Calculated properties

DFT (LDA) gives Sr₂CuO₂I [R3̄m] a bulk modulus of 57 GPa.